DFT results

Q: What does r2SCAN+U give for BaF5Ni (space group Immm)?
A: The average on-site plus induced spin moment μ_s per Ni is 1 Bohr magnetons.